Calculated properties

With transition-state theory on rev-vdW-DF2//r2SCAN+rVV10, we obtain for the reaction Ru(dmbd)(CO)3 → Ru(CO)3* + dmbd* (Ru(dmbd)(CO)3 = tricarbonyl(2,3-dimethylbutadiene)ruthenium) at a full inhibitor layer of ethanol (bound by EtOH → C2H5O* + ½ H2; 4.7 per nm²), less one molecule per cell, on clean Cu(111) surface (at a gas pressure of 10 Pa, in a 1.48 nm² simulation cell) (remark: not checked against measurements; from a constrained structure, not a true saddle; the inhibitors move aside, over an unknown barrier; with estimated vibrations) an E_a(from adsorbed state, 250 °C) in the Arrhenius rate law of 0.77 eV, a decadic logarithm of the rate coefficient in s⁻¹ for reaction out of the adsorbed state at 250 °C of 3.6, a base-10 logarithm of the reverse rate coefficient in s⁻¹ at 250 °C of 3.4 and a log10 of the forward rate per site in s⁻¹ at 250 °C, ignoring the reverse reaction of -6.5.

Calculations on interstitial H near the SiO2/Si(111) interface (5.3 Å inside a-SiO2 from interface 2, coordinated by 1 O (q = +1) or 1 Si (q = -1)) with r2SCAN meta-GGA (remark: one site in one model; the same calculation in HSE06 missed its lab check) yield an ε(+1/-1) − E_VBM, Si of 0.74 eV.

With r2SCAN on HSE06 geometries, we obtain for the Al_Si–V_C complex in 4H-SiC (4H polytype, charge 0, spin 1/2, on the hexagonal site of C and the quasi-cubic site of Si, about Cs symmetry, nucleus: Si with 4 C at 1.88 to 1.89 Å, 3.04 Å from the atom with the most spin, mean of 2 alike) an atomic spin population (Voronoi partitioning) of 0.015 electrons.

With optB88-vdW//rev-vdW-DF2, we obtain for Ti(N(CH3)2)4 adsorbed on Si-terminated C49-TiSi2(021) (axes a < c < b) (remark: the same calculation in rev-vdW-DF2 missed its lab check) an adsorption energy E_ads (negative = bound) of -1.80 eV and a formation energy relative to Ti(s), CH4(g), NH3(g) and H2(g) of 3.66 eV.